Computed values

Formula, Symmetry, Case, Functional, Remark, γ_surf [J/m2]
tetragonal intermetallic Sc5RhGa4, P4/mmm, "(110) surface plane, 9.3 Å thick film", r2SCAN, -, 1.3
tetragonal CdGeN2, I-42d, "(110) surface plane, 3.5 Å thick film", r²SCAN+D3(BJ), -, 1.6
orthorhombic Nb2CN, Cmc2_1, "(110) surface plane, 8.2 Å thick film", HSE06, doubtful: it includes the strain energy of another functional's geometry, 2.7
orthorhombic intermetallic SrCd2, Imma, "(110) surface plane, 8.5 Å thick film", PBEsol, -, 0.8
tetragonal intermetallic YRu4Sn6, I-42m, "(001) surface plane, 9.8 Å thick film", r²SCAN+SOC, doubtful: it includes the strain energy of another functional's geometry, 1.5
monoclinic Ni3GeSi2, P2_1/m, "(100) surface plane, 11.4 Å thick film", HSE06, doubtful: it includes the strain energy of another functional's geometry, 1.7
tetragonal intermetallic Pt3Zn2, P4/mmm, "(110) surface plane, 4.0 Å thick film", MACE-MPA-0 (machine-learned potential), -, 1.5
monoclinic platinum telluride PtTe5, P2/m, "(100) surface plane, 20.4 Å thick film", PBEsol, -, 0.3
orthorhombic cobalt silicide Co3Si, Cmcm, "(010) surface plane, 3.7 Å thick film", BEEF-vdW, doubtful: it includes the strain energy of another functional's geometry, 2.4
orthorhombic WSnS3Se, Imm2, "(110) surface plane, 5.1 Å thick film", r²SCAN+SOC, -, 0.2
Pd5Au, C2/m, "(010) surface, 16.6 Å film", EAM (force field), -, 1.7
tetragonal Mg3BN3, P4/mmm, "(110) surface plane, 4.4 Å thick film", PBEsol, -, 0.8
tetragonal intermetallic RuAl2, I4/mmm, "(101) surface plane, 14.6 Å thick film", r2SCAN, -, 2.5
tetragonal intermetallic SrAg2Bi2, P4/nmm, "(100) surface plane, 4.7 Å thick film", LDA, doubtful: it includes the strain energy of another functional's geometry, 0.7
Ag2S3, Fdd2, "(100) surface, 9.0 Å film", r²SCAN+D4, -, 0.5
TaO2, I41/a, "(110) surface, 3.4 Å film", HSE06, doubtful: it includes the strain energy of another functional's geometry, 1.2
tetragonal intermetallic Nb4VGa3, I4/mcm, "(101) surface plane, 11.1 Å thick film", r2SCAN, -, 2.3
hexagonal intermetallic Sc3PtGa5, P-62m, "(10-10) surface plane, 5.7 Å thick film", PET-OMat-S (machine-learned potential), -, 1.3
monoclinic titanium copper oxide TiCu3O4, Cm, "(010) surface plane, 5.9 Å thick film", r2SCAN, -, 0.5
tetragonal intermetallic YTi2Co3, P4/mmm, "(110) surface plane, 10.5 Å thick film", r2SCAN, -, 1.7
Ag2CrGaF8, Cmmm, "(010) surface, 3.8 Å film", r2SCAN, -, 0.1
rhombohedral lithium tin arsenide LiSnAs, R-3m, "(10-11) surface plane, 10.8 Å thick film", PBEsol, -, 0.4
tetragonal intermetallic Pt5PdCu4, P4/mmm, "(110) surface plane, 3.9 Å thick film", r2SCAN, -, 2.1
orthorhombic Al2NP, Pmc2_1, "(110) surface plane, 9.0 Å thick film", HSE06, -, 0.9